We ran r²SCAN on tetragonal Ca2CuO2F2 in I4/mmm, #139 and found that its average volume per atom is 12.7 Å^3/atom.
When Ba2ScSbO6 in Fm-3m (+2.25% biaxial strain in the (001) plane) is calculated with optB88-vdW, the average volume per atom is 14.8 Å^3/atom.
When CsRbLiRhBr6 in P3m1 (-1.5% biaxial strain in the (11-20) plane) is calculated with GGA-PBEsol, the average volume per atom is 29.2 Å^3/atom.
When Zr2Ru in I4/mmm is calculated with vdW-DF-cx, the average volume per atom is 18.5 Å^3/atom.
We ran GGA-PBEsol on orthorhombic In2GaBAs4 in Pmm2, #25 and found that its average volume per atom is 22.7 Å^3/atom.
When orthorhombic ordered BeSe0.5S0.5 in Cmmm, #65 is calculated with HSE, the average volume per atom is 16.4 Å^3/atom.
When tetragonal Hf2VIn in P4/mmm, #123 is calculated with r²SCAN, the average volume per atom is 19.7 Å^3/atom.
When tetragonal Bi2OS2 in P4/nmm, #129 is calculated with PET-OMat-S+D3(BJ) (machine-learned potential), the average volume per atom is 21.6 Å^3/atom.
We ran r²SCAN on orthorhombic Ta3In in Cmmm, #65 and found that its average volume per atom is 18.8 Å^3/atom.
When orthorhombic Ba2MgCa in Imm2, #44 is calculated with GGA-PBEsol, the average volume per atom is 40.3 Å^3/atom.
When Hf3S3SeTe2 in P31m is calculated with r2SCAN+D3(BJ)-ATM, the average volume per atom is 26.1 Å^3/atom.
When tetragonal ordered GaP0.25As0.25Sb0.5 in P-4m2, #115 is calculated with WC, the average volume per atom is 25.1 Å^3/atom.